DFT results

CuIrNiRu (P4mm) by GGA-PBEsol -> DOS within ~0.2 eV of EF 0.870 states/eV per atom, avg. Fermi velocity vF 3.368 10⁵ m/s, direction-averaged Drude plasma frequency 5.154 eV, bare in-plane plasma frequency ωp,ab 5.596 eV, c-axis Drude plasma frequency 4.130 eV, direction-averaged ρλ 8.434 10⁻¹⁶ Ω m²
MoSe3TeV (P3m1), at the lattice parameters of WMoSe3Te by DFT-LDA -> DOS within ~0.2 eV of EF 0.455 states/eV per atom, spin polarisation near the Fermi level -22.30 %, highest spin moment of any atom 0.604 Bohr magnetons
hexagonal close-packed tin by AM05 -> DOS within ~0.2 eV of EF 0.522 states/eV per atom, avg. Fermi velocity vF 12.16 10⁵ m/s
Cr2P4PdRu (P-3m1), (0001)-plane biaxial strain: +2.4%, cell clamped out of plane by GGA-PBE -> DOS within ~0.2 eV of EF 0.598 states/eV per atom, E(ε) − E(0) 16.25 meV/atom, mean in-plane stress (negative in compression) 7.688 GPa
NbTiWSi6 (P2) by r²SCAN -> DOS within ~0.2 eV of EF 0.324 states/eV per atom
NiAs-type vanadium monosulfide by GGA-PBE -> DOS within ~0.2 eV of EF 0.792 states/eV per atom, avg. Fermi velocity vF 3.477 10⁵ m/s
Y2CNIBr, sheet by GGA-PBEsol -> DOS within ~0.2 eV of EF 0.180 states/eV per atom
3R-calcium digermanide by DFT-LDA -> DOS within ~0.2 eV of EF 0.177 states/eV per atom, avg. Fermi velocity vF 4.632 10⁵ m/s
CdPbSe2 (P-6m2) by SCAN -> DOS within ~0.2 eV of EF 0.306 states/eV per atom
AgTa (P4/nmm) by optB88-vdW -> DOS within ~0.2 eV of EF 0.783 states/eV per atom, avg. Fermi velocity vF 4.296 10⁵ m/s
TlIn3SbBi3 (Amm2), +3% biaxial strain in the (001) plane, other dimensions held by GGA-PBE -> DOS within ~0.2 eV of EF 0.389 states/eV per atom, E(ε) − E(0) 13.87 meV/atom, mean in-plane stress (negative in compression) 2.175 GPa
L12 Pt3Y by AM05 -> DOS within ~0.2 eV of EF 0.683 states/eV per atom, avg. Fermi velocity vF 4.153 10⁵ m/s
Mn2NiO3 (P-3m1) by GGA-PBEsol -> DOS within ~0.2 eV of EF 1.040 states/eV per atom, spin polarisation near the Fermi level -31.12 %, highest spin moment of any atom 4.112 Bohr magnetons
Ni6BSi2 (P-62m) by PW91 -> DOS within ~0.2 eV of EF 0.468 states/eV per atom
Ni2SbTi (P63/mmc) by GGA-PBEsol -> DOS within ~0.2 eV of EF 0.729 states/eV per atom
omega-phase titanium, under biaxial strain of +1.6% in the (11-20) plane by r²SCAN -> DOS within ~0.2 eV of EF 0.841 states/eV per atom, E(ε) − E(0) 6.697 meV/atom, mean in-plane stress (negative in compression) 3.818 GPa
MoReS4 (P-6m2), at a pressure of 3 GPa by r2SCAN+rVV10 -> DOS within ~0.2 eV of EF 0.390 states/eV per atom, spin polarisation near the Fermi level 50.08 %, highest spin moment of any atom 0.699 Bohr magnetons
F6KRbRh (F-43m) by r²SCAN -> DOS within ~0.2 eV of EF 0.805 states/eV per atom, spin polarisation near the Fermi level -100 %, highest spin moment of any atom 0.704 Bohr magnetons
Fe2OTe, 2D sheet by PBE+U (remark: doubtful: the cells may differ in a second way, such as a distortion that only some of them made, so their differences needn't come from the stated change) -> DOS within ~0.2 eV of EF 0.397 states/eV per atom, spin polarisation near the Fermi level 27.83 %, highest spin moment of any atom 3.523 Bohr magnetons
AuInSb2 (P-4m2) by GGA-PBE -> DOS within ~0.2 eV of EF 0.530 states/eV per atom, avg. Fermi velocity vF 6.356 10⁵ m/s, shear modulus (VRH average) 6.60 GPa, VRH-averaged elastic modulus E 18.87 GPa, elastic constant C11 61.36 GPa, elastic constant C12 30.70 GPa
CoFe2NiPd2 (Amm2), -1.5% axial strain in the [010] direction by GGA-PBE -> DOS within ~0.2 eV of EF 0.792 states/eV per atom, spin polarisation near the Fermi level -64.21 %, highest spin moment of any atom 2.954 Bohr magnetons, E(ε) − E(0) 1.088 meV/atom, tension-positive uniaxial stress -1.706 GPa
LaTh (Pm-3m) by rev-vdW-DF2 -> DOS within ~0.2 eV of EF 2.166 states/eV per atom, avg. Fermi velocity vF 3.426 10⁵ m/s
C4Mo2TaW (P-6m2) by GGA-PBEsol -> DOS within ~0.2 eV of EF 0.304 states/eV per atom
ScHf4N5 (I4/m), -2% uniaxial strain along [110] by GGA-PBEsol -> DOS within ~0.2 eV of EF 0.254 states/eV per atom, E(ε) − E(0) 6.778 meV/atom, tension-positive uniaxial stress -9.816 GPa
Co3RhRu2Ta2 (C2/m) by GGA-PBE -> DOS within ~0.2 eV of EF 0.975 states/eV per atom
Al3Co4Fe (Im-3m) by r²SCAN -> DOS within ~0.2 eV of EF 0.355 states/eV per atom, spin polarisation near the Fermi level 78.65 %, highest spin moment of any atom 2.854 Bohr magnetons
PdPt (P-3m1), at the lattice parameters of PdNi by vdW-DF2 -> DOS within ~0.2 eV of EF 1.942 states/eV per atom, avg. Fermi velocity vF 2.674 10⁵ m/s
CrMnP2S6 (C2) by DFT-LDA (remark: doubtful: the average over energy may be far from the value at the Fermi level itself, and can even change the other way) -> DOS within ~0.2 eV of EF 0.224 states/eV per atom, spin polarisation near the Fermi level -90.78 %
PdTh (Pnma), under biaxial strain of +1.5% in the (001) plane by DFT-LDA -> DOS within ~0.2 eV of EF 0.876 states/eV per atom
GePt6Si2 (P-62m), (0001)-plane biaxial strain: +2%, cell clamped out of plane by PW91 -> DOS within ~0.2 eV of EF 0.223 states/eV per atom
AsBi3Zn6 (R-3m) by DFT-LDA -> DOS within ~0.2 eV of EF 0.324 states/eV per atom
BiSb (bismuth antimonide) (Pm-3m) by rSCAN (remark: doubtful) -> DOS within ~0.2 eV of EF 0.595 states/eV per atom